First-principles data

- CsNa2CuO2 (I4/mmm, no. 139): GGA-PBEsol cell volume per atom 17.5 A^3/atom
- Ag2GeMoN4 (I-4, no. 82), constrained to the Na2GeMoN4 lattice: MACE-MPA-0 (machine-learned potential) (remark: without LO-TO splitting) ω_max(Γ) 708 cm⁻¹
- PoTeSe4 (P2/m, no. 10), [100], [010] shear strain component = +1.8%: r2SCAN+D3(BJ) mean nearest-neighbour (NN) spacing 2.828 Å, smallest first-neighbour distance of polonium 2.869 Å, first-shell Po bond distance (max.) 2.883 Å
- MgCuO2 (Cmme, no. 67): PBEsol+SOC calculated band gap 0.00 eV
- cubic lithium bismuthide: GGA-PBEsol cell volume per atom 18.3 A^3/atom
- lithium niobate-type magnesium metatitanate: WC (remark: doubtful: it includes the strain energy of another functional's geometry) formation energy -3.12 eV atom⁻¹; vs experimental value: MgTiO3 (R-3): formation enthalpy -1572.6 kJ/mol (298.15 K, solution calorimetry)
- YAg2Zn2 (I4/mmm), +2.4% biaxial strain in the (110) plane, other dimensions held: PET-OMat-S (machine-learned potential) (remark: without LO-TO splitting) ω_max(Γ) 200 cm⁻¹
- ZrMoNbN3 (P3m1, no. 156): r²SCAN mean density of states in a window of roughly ±0.2 eV centred on E_F 0.504 states/eV per atom
- TaNb2Au6 (R-3m, no. 166): OFR2 mean density of states in a window of roughly ±0.2 eV centred on E_F 0.288 states/eV per atom
- ordered BeCdS1.5Se0.5 (P3m1, no. 156): GGA-PBEsol (remark: without LO-TO splitting) ω_max(Γ) 607 cm⁻¹
- MgBeGe2As4 (I-4, no. 82): PET-OMAD-S (machine-learned potential) cell volume per atom 22.1 A^3/atom
- cubic perovskite potassium magnesium trifluoride: GLLB-SC calculated band gap 13.14 eV
- InSbGeSe4 (R3m, no. 160): vdW-DF2 cell volume per atom 29.4 A^3/atom
- Hf2TiTe6 (R-3): mBEEF mean density of states in a window of roughly ±0.2 eV centred on E_F 0.332 states/eV per atom
- MoCoNi2Al2 (I4/mmm, no. 139): EAM (force field) bulk modulus B_0 101 GPa
- InSiTe3 (P-31m), -1.6% uniaxial strain along [1-100]: r2SCAN+D3(BJ) lowest Γ-point phonon frequency excluding acoustic modes (imaginary reported as negative) 38.68 cm⁻¹
- Fe2CrCSn (P4/mmm, no. 123), [001] axis strained uniaxially by +3%: r²SCAN lowest Γ-point phonon frequency excluding acoustic modes (imaginary reported as negative) 135.9 cm⁻¹
- tetragonal strontium hafnate: mBEEF cell volume per atom 13.6 A^3/atom
- ordered Cd0.5Zn0.5S (R3m, no. 160), [0001] axis strained uniaxially by -2.4%: AM05 cell volume per atom 21.7 A^3/atom
- NiAuAl2 (R3m): GGA-PBEsol elastic constant C13 100.1 GPa, elastic constant C33 245.9 GPa, elastic constant C44 55.90 GPa, Poisson's ratio (Hill) 0.362, longitudinal acoustic velocity (polycrystalline average) 4.532 km s⁻¹, S-wave velocity of the polycrystalline material 2.108 km s⁻¹
- Zr2HfN (Immm, no. 71): LAK mean density of states in a window of roughly ±0.2 eV centred on E_F 0.415 states/eV per atom, Fermi velocity averaged over the Fermi surface 4.428 10⁵ m/s
- La3Zn2 (Immm): rev-vdW-DF2 mean density of states in a window of roughly ±0.2 eV centred on E_F 1.322 states/eV per atom
- ordered Sc0.75In0.25N (Pmmm, no. 47), ε_biax = -2.4% in the (010) plane: r²SCAN unit cell dimension a 3.147 Å, b lattice parameter 4.638 Å, unit-cell parameter c 6.263 Å, density 5.554 g/cm³, mean nearest-neighbour (NN) spacing 2.209 Å, smallest first-neighbour distance of scandium 2.180 Å
- ordered Hf0.5Ti1.5Ga (P-3m1, no. 164): r²SCAN cell volume per atom 16.8 A^3/atom
- Cd5Sn3Se8 (R-3m, no. 166), ε_biax = +3% in the (0001) plane: HSE mean density of states in a window of roughly ±0.4 eV centred on E_F 0.122 states/eV per atom, strain energy 12.51 meV atom⁻¹, average in-plane normal stress (+ tensile, − compressive) 2.643 GPa
- ordered Ta0.5Nb1.5Ru (Amm2, no. 38): MACE-MPA-0 (machine-learned potential) cell volume per atom 16.6 A^3/atom
- Mg2BeCdS4 (R3m): r²SCAN (remark: without LO-TO splitting) ω_max(Γ) 628 cm⁻¹
- Pb2GeSiSe8 (C2/m): r²SCAN cell volume per atom 25.9 A^3/atom
- La4AlGa3 (Cm), +2% biaxial strain in the (001) plane, other dimensions held: CHGNet 0.3.0 (machine-learned potential) (remark: doubtful: it relaxed to a cell whose proportions differ from the given one's by over 8%) strain energy 5.770 meV atom⁻¹, average in-plane normal stress (+ tensile, − compressive) 1.638 GPa
- ordered Cd0.75Zn0.25S0.125Se0.875 (P3m1, no. 156): BEEF-vdW formation energy -0.63 eV atom⁻¹
- KInC2O6 (R-3, no. 148), (0001) biaxial strain, ε_∥ = +1.6%, ε_⊥ = 0: GGA-PBEsol strain energy 3.261 meV atom⁻¹, average in-plane normal stress (+ tensile, − compressive) 2.397 GPa
- In2AlP2N (Cm, no. 8): AK13 conduction-band effective mass 0.17 m_e